DFT results

[LAK] Ta_Si in the TaN(001)/a-SiO₂/TaN(001) stack with 4.0 excess O per nm², z = 2.2 Å from the electrode's outer plane, interface 1, 4 O coordination, 8.0×10¹³ cm⁻² (remark: one site in one model; the defect moves or rebonds away from this site; includes another atom's leaving its site): Bader electrons gained by the electrode from the defect = 0.55, QTAIM atomic charge of Ta = 3.05 e
[LAK] an O vacancy in a stack of amorphous Ta2O5 between TiN(001) electrodes, 9.0 Å from the electrode's outer plane at interface 1, in the amorphous Ta2O5, at a site bonded to 3 Ta, 8.6×10¹³ per cm² (remark: one site in one model; only metastable here): Bader electrons gained by the electrode from the defect = -0.04
[PBEsol] interstitial O in a stack of amorphous SiO2 between Pt(111) electrodes, 2.0 Å from the electrode's outer plane at interface 1, 9.9×10¹³ per cm² (remark: one site in one model): Bader electrons gained by the electrode from the defect = -0.84, QTAIM atomic charge of O = -1.22 e
[LAK] substitutional F_O in the Ti₃AlC(001)-electrode/a-HfO₂/Ti₃AlC(001)-electrode stack, in a-HfO₂, 8.6 Å from the outermost atomic plane of the electrode at interface 1, coordinated by 3 Hf, 7.2×10¹³ cm⁻² (remark: one site in one model): Bader electrons gained by the electrode from the defect = 0.07, QTAIM atomic charge of F = -0.82 e
[LAK] single missing O atom in a stack of amorphous Al₂O₃ between two Pt(111) electrodes, in a-Al₂O₃, 9.0 Å from the outermost atomic plane of the electrode at interface 2, coordinated by 3 Al, 9.9×10¹³ cm⁻² (remark: one site in one model; run without spin): Bader electrons gained by the electrode from the defect = 1.40
[r²SCAN] C on O's site in a stack of amorphous HfO2 between TiN(001) electrodes with 5.2 more O per nm², 8.1 Å from the electrode's outer plane at interface 1, in the amorphous HfO2, at a site bonded to 4 Hf, 8.6×10¹³ per cm² (remark: one site in one model; the defect moves or rebonds away from this site; includes another atom's leaving its site): Bader electrons gained by the electrode from the defect = 1.47, QTAIM atomic charge of C = 1.21 e, length of the shortest bond formed by the C atom, with O = 1.31 Å
[PBEsol] C interstitial in an Mo(110)/amorphous Al₂O₃/Mo(110) stack, d = 1.3 Å from the electrode's outermost plane, interface 1, 8.9×10¹³ cm^-2 (remark: one site in one model): Bader electrons gained by the electrode from the defect = -0.93, QTAIM atomic charge of C = -1.90 e
[r²SCAN] F on O's site in a stack of amorphous HfO2 and amorphous SiO2 between TiN(001) electrodes with 1.7 more O per nm², interface 1 (electrode/a-HfO₂), 2.1 Å from the electrode's outer plane, site bound to 2 Hf + 1 Ti, 8.6×10¹³ /cm² (remark: one site in one model): Bader electrons gained by the electrode from the defect = 0.45, length of the shortest bond formed by the F atom, with Hf = 2.05 Å, QTAIM atomic charge of F = -0.81 e
[PBEsol] Y on Zr's site in a stack of monoclinic ZrO2(010) between TiN(001) electrodes with 5.5 more O per nm², 2.9 Å from the electrode's outer plane at interface 1, at a site bonded to 7 O, 9.2×10¹³ per cm² (remark: one site in one model): Bader electrons gained by the electrode from the defect = -0.37, QTAIM atomic charge of Y = 2.17 e
[PBEsol] H on O's site in a stack of orthorhombic Hf0.5Zr0.5O2 between TiN(111) electrodes with 5.6 more O per nm², 1.9 Å from the electrode's outer plane at interface 1, at a site bonded to 2 Hf + 3 Ti, 6.3×10¹³ per cm² (remark: one site in one model): Bader electrons gained by the electrode from the defect = 0.21, QTAIM atomic charge of H = -0.63 e
[HSE06] interstitial H in a stack of amorphous Al2O3 between TiN(001) electrodes with 5.2 more O per nm², 2.5 Å from the electrode's outer plane at interface 1, 8.6×10¹³ per cm² (remark: one site in one model): Bader electrons gained by the electrode from the defect = 0.34, QTAIM atomic charge of H = 0.63 e
[LAK] F at O's lattice site in an m-HfO₂(010) stack between Pt(111) electrodes, d = 2.4 Å from the electrode's outermost plane, interface 1, 2 Hf + 1 Pt coordination, 9.4×10¹³ cm^-2 (remark: one site in one model; run without spin): Bader electrons gained by the electrode from the defect = 0.38, QTAIM atomic charge of F = -0.82 e
[LAK] Cl on O's site in a stack of amorphous Al2O3 between Ru(0001) electrodes, 2.0 Å from the electrode's outer plane at interface 1, at a site bonded to 2 Al + 1 Ru, 10.5×10¹³ per cm² (remark: one site in one model; the defect moves or rebonds away from this site): Bader electrons gained by the electrode from the defect = 0.68, QTAIM atomic charge of Cl = -0.59 e
[HSE06] single missing O atom in a stack of amorphous HfO₂ between two Ru(0001) electrodes, in a-HfO₂, 3.3 Å from the outermost atomic plane of the electrode at interface 2, coordinated by 3 Hf, 10.5×10¹³ cm⁻² (remark: one site in one model; run without spin): Bader electrons gained by the electrode from the defect = 0.94
[PBEsol] H substituting for O in a stack of amorphous SiO₂ sandwiched between Mo(110) electrodes, with 1.8 nm⁻² of excess O, d = 1.1 Å from the electrode's outermost plane, interface 1, 2 Mo + 1 Si coordination, 8.9×10¹³ cm^-2 (remark: one site in one model; the defect moves or rebonds away from this site): Bader electrons gained by the electrode from the defect = 0.01, QTAIM atomic charge of H = -0.41 e
[LAK] single missing O atom in a stack of amorphous HfO₂ between two W(110) electrodes, d = 1.3 Å from the electrode's outermost plane, interface 2, 1 Hf + 3 W coordination, 8.8×10¹³ cm^-2 (remark: one site in one model): Bader electrons gained by the electrode from the defect = 1.10
[PBEsol] C substituting for O in a stack of amorphous Al₂O₃ sandwiched between W(110) electrodes, with 6.2 nm⁻² of excess O, d = 1.2 Å from the electrode's outermost plane, interface 1, 1 Al + 3 W coordination, 8.8×10¹³ cm^-2 (remark: one site in one model): Bader electrons gained by the electrode from the defect = -0.28, QTAIM atomic charge of C = -1.69 e
[r²SCAN] F_O point defect in a-ZrO₂ sandwiched by Pt(111) contacts, d = 2.4 Å from the electrode's outermost plane, interface 1, 1 Pt + 3 Zr coordination, 9.9×10¹³ cm^-2 (remark: one site in one model): Bader electrons gained by the electrode from the defect = 0.37, length of the shortest bond formed by the F atom, with Zr = 2.15 Å, QTAIM atomic charge of F = -0.80 e
[r²SCAN] interstitial F in a stack of amorphous SiO2 between Ru(0001) electrodes with 1.1 more O per nm², 8.2 Å from the electrode's outer plane at interface 1, in the amorphous SiO2, 10.5×10¹³ per cm² (remark: one site in one model; includes another atom's leaving its site): Bader electrons gained by the electrode from the defect = -0.35, QTAIM atomic charge of F = -0.87 e, length of the shortest bond formed by the F atom, with Si = 1.58 Å
[HSE06] interstitial fluorine in an a-Al₂O₃ stack contacted on both sides by TaN(001) electrodes, with an O excess of 4.8 nm⁻², d = 2.0 Å from the electrode's outermost plane, interface 1, 8.0×10¹³ cm^-2 (remark: one site in one model): Bader electrons gained by the electrode from the defect = -0.68, QTAIM atomic charge of F = -0.87 e
[PBEsol] an O vacancy in a stack of orthorhombic Hf0.5Zr0.5O2 between W(001) electrodes, 2.0 Å from the electrode's outer plane at interface 1, at a site bonded to 2 Hf + 1 W, 7.5×10¹³ per cm² (remark: one site in one model): Bader electrons gained by the electrode from the defect = 0.72
[PBEsol] H on O's site in a stack of monoclinic HfO2(001) between TaC(001) electrodes, 1.9 Å from the electrode's outer plane at interface 1, at a site bonded to 2 Hf + 1 Ta, 7.5×10¹³ per cm² (remark: one site in one model; includes another atom's leaving its site): Bader electrons gained by the electrode from the defect = 0.42, QTAIM atomic charge of H = -0.56 e
[r²SCAN] V_O in TiN(001)/a-SiO₂/TiN(001) with 1.7×10¹⁴ cm⁻² extra O, d = 2.0 Å from the electrode's outermost plane, interface 1, 2 Si + 1 Ti coordination, 8.6×10¹³ cm^-2 (remark: one site in one model): Bader electrons gained by the electrode from the defect = 0.04, shortest distance between Si atoms across the vacancy = 2.57 Å